Computed values

PET-OMat-S (machine-learned potential) run on Ru, -2.4% biaxial strain in the (10-10) plane, other dimensions held (remark: without LO-TO splitting) finished: highest-frequency Γ mode without LO–TO splitting = 294 cm⁻¹
revTPSS run on bcc Fe (Im-3m) finished: B_0 = 227 GPa [experiment: bulk modulus 160 GPa (approximate)]
PBE run on SiGe (I-4m2) finished: mean atomic volume = 17.3 Å^3/atom
LDA run on PtAgCuAl (Pmmm), +1% biaxial strain in the (001) plane finished: average DOS within approximately ±0.2 eV of the Fermi level = 0.373 states/eV per atom, average Fermi velocity = 6.878 10⁵ m/s, E(ε) − E(0) = 1.937 meV/atom, average of the two in-plane principal stresses (tension taken as positive) = 2.268 GPa